First-principles data

CGaLaScY (#47), (3+3) SL / DFT-PBEsol / mean nearest-neighbour (NN) distance of lanthanum for a coordination number of 2 2.559 Å